Simulation summary

When gaseous ZrCl4(C2H4)⁺ (doublet, in loosely held pieces, cation of: tetrachloro(ethylene)zirconium) is calculated with ωB97X-D3(BJ) (remark: DFT may falsely share the charge between the ion's pieces), the Hirshfeld charge of the zirconium atom is 0.69 e, the least positive Hirshfeld partial charge among the chlorine atoms is -0.11 e, the highest Hirshfeld charge on any Cl atom is 0.01 e, the Hirshfeld Nα − Nβ for the Zr atom is 0.02, the minimum Hirshfeld spin population on any Cl atom is 0.00 and the highest Cl Hirshfeld spin population is 0.24.

When gaseous ZrF(OH)2⁺ (singlet, cation of: fluorodihydroxozirconium) is calculated with ωB97X-D3(BJ), the Hirshfeld charge of the zirconium atom is 1.37 e, the Hirshfeld charge of the fluorine atom is -0.21 e and the Hirshfeld charge per hydroxo ligand is -0.08 e.

We ran ωB97X-D3(BJ) on gaseous ZrCp⁺ (triplet, cation of: (cyclopentadienyl)zirconium) and found that its Hirshfeld charge of the zirconium atom is 0.86 e, its q_Hirshfeld(Cp) is 0.13 e, its Hirshfeld Nα − Nβ for the Zr atom is 1.76 and its Hirshfeld spin on Cp is 0.24.

When gaseous ZrCl3I⁻ (doublet, anion of: trichloroiodozirconium) is calculated with ωB97X-D3(BJ), the Hirshfeld charge of the zirconium atom is 0.31 e, the partial charge per Cl atom (Hirshfeld) is -0.32 e, the Hirshfeld charge of the iodine atom is -0.34 e, the Hirshfeld Nα − Nβ for the Zr atom is 0.82, the Hirshfeld spin on each Cl is 0.04 and the Hirshfeld Nα − Nβ for the I atom is 0.06.

When gaseous Zr(tBu)Cl3⁺ (doublet, cation of: (tert-butyl)trichlorozirconium) is calculated with ωB97X-D3(BJ), the Hirshfeld charge of the zirconium atom is 0.66 e, the net Hirshfeld charge on the tert-butyl fragment is 0.61 e, the partial charge per Cl atom (Hirshfeld) is -0.09 e, the Hirshfeld Nα − Nβ for the Zr atom is 0.18, the Hirshfeld spin population on the tert-butyl ligand is 0.78 and the minimum Hirshfeld spin population on any Cl atom is 0.00.

We ran ωB97X-D3(BJ) on gaseous ZrOCl2⁻ (doublet, anion of: dichlorooxozirconium) and found that its Hirshfeld charge of the zirconium atom is 0.32 e, its Hirshfeld charge of the oxygen atom is -0.56 e, its partial charge per Cl atom (Hirshfeld) is -0.38 e, its Hirshfeld Nα − Nβ for the Zr atom is 0.95, its Hirshfeld Nα − Nβ for the O atom is 0.01 and its Hirshfeld spin on each Cl is 0.02.

We ran ωB97X-D3(BJ) on gaseous ZrCl3(OtBu) (name: (tert-butoxo)trichlorozirconium) and found that its Hirshfeld charge of the zirconium atom is 0.67 e, its partial charge per Cl atom (Hirshfeld) is -0.20 e and its Hirshfeld charge of the tert-butoxy group is -0.06 e.

We ran ωB97X-D3(BJ) on gaseous ZrHF2⁻ (singlet, anion of: difluorohydridozirconium) and found that its Hirshfeld charge of the zirconium atom is -0.04 e, its Hirshfeld charge of the hydrogen atom is -0.26 e and its partial charge per F atom (Hirshfeld) is -0.35 e.

When gaseous Zr(SH)4 (name: tetrakis(sulfanyl)zirconium) is calculated with ωB97X-D3(BJ), the Hirshfeld charge of the zirconium atom is 0.50 e and the Hirshfeld charge per sulfanyl ligand is -0.12 e.

When gaseous Zr(CF3)(OMe)3⁺ (doublet, rearranged, cation of: trimethoxo(trifluoromethyl)zirconium) is calculated with ωB97X-D3(BJ), the Hirshfeld charge of the zirconium atom is 0.83 e and the Hirshfeld Nα − Nβ for the Zr atom is 0.01.

When gaseous Zr(MeCp)Me⁻ (quartet, anion of: methyl(methylcyclopentadienyl)zirconium) is calculated with ωB97X-D3(BJ) (remark: a ground state's spin is unsure), the Hirshfeld charge of the zirconium atom is 0.01 e, the Hirshfeld partial charge of the methylcyclopentadienyl (MeCp) ligand is -0.58 e, the sum of Hirshfeld atomic charges over the CH3 ligand is -0.43 e, the Hirshfeld Nα − Nβ for the Zr atom is 2.30, the sum of Hirshfeld atomic spin populations over the methylcyclopentadienyl (MeCp) ligand is 0.61 and the spin population on the CH₃ ligand from Hirshfeld analysis is 0.09.

We ran ωB97X-D3(BJ) on gaseous ZrI⁺ (triplet, cation of: zirconium monoiodide) and found that its Hirshfeld charge of the zirconium atom is 0.91 e, its Hirshfeld charge of the iodine atom is 0.09 e, its Hirshfeld Nα − Nβ for the Zr atom is 1.99 and its Hirshfeld Nα − Nβ for the I atom is 0.01.

We ran ωB97X-D3(BJ) on gaseous Zr(NH2)2(NMe2)2 (name: diamidobis(dimethylamido)zirconium) and found that its Hirshfeld charge of the zirconium atom is 0.70 e, its sum of Hirshfeld atomic charges within each amido ligand is -0.20 e and its Hirshfeld fragment charge of each dimethylamide ligand is -0.15 e.

When gaseous ZrOBr⁺ (singlet, cation of: bromooxozirconium) is calculated with ωB97X-D3(BJ), the Hirshfeld charge of the zirconium atom is 1.34 e, the Hirshfeld charge of the oxygen atom is -0.33 e and the Hirshfeld charge of the bromine atom is -0.01 e.

When gaseous Zr(NMe2)2(OH)2⁺ (doublet, cation of: bis(dimethylamido)dihydroxozirconium) is calculated with ωB97X-D3(BJ), the Hirshfeld charge of the zirconium atom is 0.88 e, the minimum Hirshfeld charge of any NMe2 ligand is 0.06 e, the highest net Hirshfeld charge of any dimethylamide ligand is 0.39 e, the Hirshfeld charge per hydroxo ligand is -0.17 e, the Hirshfeld Nα − Nβ for the Zr atom is -0.04 and the lowest Hirshfeld spin population of any NMe2 ligand is 0.17.

We ran ωB97X-D3(BJ) on gaseous ZrMe(OMe) (name: methoxo(methyl)zirconium) (remark: a ground state's spin is unsure) and found that its Hirshfeld charge of the zirconium atom is 0.47 e, its sum of Hirshfeld atomic charges over the CH3 ligand is -0.26 e, its Hirshfeld charge of the OMe group is -0.21 e, its Hirshfeld Nα − Nβ for the Zr atom is 1.92, its spin population on the CH₃ ligand from Hirshfeld analysis is 0.05 and its Hirshfeld spin density on the methoxy group is 0.03.

We ran ωB97X-D3(BJ) on gaseous Zr(SiH3)(OMe)3⁺ (doublet, cation of: trimethoxo(silyl)zirconium) and found that its Hirshfeld charge of the zirconium atom is 0.92 e, its Hirshfeld charge of the silyl group is 0.38 e, its q_Hirshfeld per OCH₃ ligand is -0.10 e, its Hirshfeld Nα − Nβ for the Zr atom is 0.31, its silyl Hirshfeld spin population is 0.68 and its Hirshfeld spin population per methoxide ligand is 0.

When gaseous Zr(NMe2)2(OH)2 (name: bis(dimethylamido)dihydroxozirconium) is calculated with ωB97X-D3(BJ), the Hirshfeld charge of the zirconium atom is 0.76 e, the minimum Hirshfeld charge of any NMe2 ligand is -0.16 e, the highest net Hirshfeld charge of any dimethylamide ligand is -0.13 e and the Hirshfeld charge per hydroxo ligand is -0.23 e.

When gaseous ZrF(OH)2⁻ (singlet, anion of: fluorodihydroxozirconium) is calculated with ωB97X-D3(BJ), the Hirshfeld charge of the zirconium atom is 0.02 e, the Hirshfeld charge of the fluorine atom is -0.35 e, the min. Hirshfeld charge, single OH ligand is -0.36 e and the highest Hirshfeld charge on an OH ligand is -0.31 e.

When gaseous ZrCl2Br⁻ (singlet, anion of: bromodichlorozirconium) is calculated with ωB97X-D3(BJ) (remark: a ground state's spin is unsure), the Hirshfeld charge of the zirconium atom is 0.01 e, the partial charge per Cl atom (Hirshfeld) is -0.33 e and the Hirshfeld charge of the bromine atom is -0.35 e.

We ran ωB97X-D3(BJ) on gaseous ZrCl3(NHMe)⁻ (doublet, anion of: trichloro(methylamido)zirconium) and found that its Hirshfeld charge of the zirconium atom is 0.37 e, its partial charge per Cl atom (Hirshfeld) is -0.36 e, its Hirshfeld charge on the methylamido ligand is -0.27 e, its Hirshfeld Nα − Nβ for the Zr atom is 0.83, its Hirshfeld spin on each Cl is 0.04 and its Hirshfeld spin population on the methylamido ligand is 0.05.

When gaseous Zr(SiH3)4⁻ (doublet, anion of: tetrakis(silyl)zirconium) is calculated with ωB97X-D3(BJ), the Hirshfeld charge of the zirconium atom is 0.27 e, the Hirshfeld charge on each silyl ligand is -0.32 e, the Hirshfeld Nα − Nβ for the Zr atom is 0.79 and the Hirshfeld spin population on each silyl ligand is 0.05.

We ran ωB97X-D3(BJ) on gaseous ZrCl3(OEt)⁺ (doublet, cation of: trichloro(ethoxo)zirconium) and found that its Hirshfeld charge of the zirconium atom is 0.79 e, its partial charge per Cl atom (Hirshfeld) is -0.08 e, its Hirshfeld charge of the OEt ligand is 0.44 e, its Hirshfeld Nα − Nβ for the Zr atom is 0.01, its Hirshfeld spin on each Cl is 0.00 and its Hirshfeld spin on the OEt group is 0.95.

We ran ωB97X-D3(BJ) on gaseous ZrCpF3 (name: (cyclopentadienyl)trifluorozirconium) and found that its Hirshfeld charge of the zirconium atom is 0.80 e, its q_Hirshfeld(Cp) is 0.06 e and its partial charge per F atom (Hirshfeld) is -0.28 e.

We ran ωB97X-D3(BJ) on gaseous ZrCl4(CO) (name: carbonyltetrachlorozirconium) and found that its Hirshfeld charge of the zirconium atom is 0.57 e, its partial charge per Cl atom (Hirshfeld) is -0.17 e and its Hirshfeld charge on the CO ligand is 0.13 e.

When gaseous ZrCp2Me (name: bis(cyclopentadienyl)(methyl)zirconium) is calculated with ωB97X-D3(BJ), the Hirshfeld charge of the zirconium atom is 0.39 e, the Hirshfeld group charge q(Cp) per ligand is -0.06 e, the sum of Hirshfeld atomic charges over the CH3 ligand is -0.27 e, the Hirshfeld Nα − Nβ for the Zr atom is 0.77, the Hirshfeld spin population on each cyclopentadienyl ligand is 0.11 and the spin population on the CH₃ ligand from Hirshfeld analysis is 0.02.

When gaseous ZrHCl⁺ (doublet, cation of: chlorohydridozirconium) is calculated with ωB97X-D3(BJ), the Hirshfeld charge of the zirconium atom is 1.12 e, the Hirshfeld charge of the hydrogen atom is -0.11 e, the Hirshfeld charge of the chlorine atom is -0.02 e, the Hirshfeld Nα − Nβ for the Zr atom is 0.99, the Hirshfeld Nα − Nβ for the H atom is 0.00 and the Hirshfeld Nα − Nβ for the Cl atom is 0.01.

We ran ωB97X-D3(BJ) on gaseous ZrCl3(OEt) (name: trichloro(ethoxo)zirconium) and found that its Hirshfeld charge of the zirconium atom is 0.70 e, its partial charge per Cl atom (Hirshfeld) is -0.20 e and its Hirshfeld charge of the OEt ligand is -0.10 e.

We ran ωB97X-D3(BJ) on gaseous Zr(MeCp)2Me⁺ (singlet, cation of: methylbis(methylcyclopentadienyl)zirconium) and found that its Hirshfeld charge of the zirconium atom is 0.68 e, its Hirshfeld charge on each methylcyclopentadienyl ligand is 0.24 e and its sum of Hirshfeld atomic charges over the CH3 ligand is -0.15 e.

We ran ωB97X-D3(BJ) on gaseous ZrHCl2⁻ (triplet, anion of: dichlorohydridozirconium) (remark: a ground state's spin is unsure) and found that its Hirshfeld charge of the zirconium atom is 0.01 e, its Hirshfeld charge of the hydrogen atom is -0.27 e, its partial charge per Cl atom (Hirshfeld) is -0.37 e, its Hirshfeld Nα − Nβ for the Zr atom is 1.87, its Hirshfeld Nα − Nβ for the H atom is 0.04 and its Hirshfeld spin on each Cl is 0.04.

When gaseous ZrH3 (name: zirconium trihydride) is calculated with ωB97X-D3(BJ), the Hirshfeld charge of the zirconium atom is 0.60 e, the partial charge per H atom (Hirshfeld) is -0.20 e, the Hirshfeld Nα − Nβ for the Zr atom is 0.99 and the Hirshfeld spin on each H is 0.00.

We ran ωB97X-D3(BJ) on gaseous ZrH⁺ (triplet, cation of: zirconium monohydride) and found that its Hirshfeld charge of the zirconium atom is 1.15 e, its Hirshfeld charge of the hydrogen atom is -0.15 e, its Hirshfeld Nα − Nβ for the Zr atom is 1.98 and its Hirshfeld Nα − Nβ for the H atom is 0.02.